* tetragonal Fe3Co(001) slab [I4/mmm, tetragonal], top layer FeCo, then 2 Fe: r2SCAN meta-GGA work function 3.7 eV
* CuCr2S4 [Fd-3m], (111) surface, ending in Cr over Cu: r2SCAN meta-GGA work function 3.8 eV
* tetragonal HfTe4(101) slab [P4/mcc, tetragonal], top layer Te, then Te and Hf: r2SCAN+rVV10 work function 4.9 eV
* orthorhombic NbRhSi(100) slab [Pnma, orthorhombic], top layer Nb, then Nb: r2SCAN meta-GGA work function 3.9 eV